Computed values

formula & space group & case & method & volume [A^3/atom] \\
\hline
FeCoNi$_{2}$B$_{4}$ & Pm, No. 6 & -1.5% [100] uniaxial strain & DFT-r2SCAN & 7.7 \\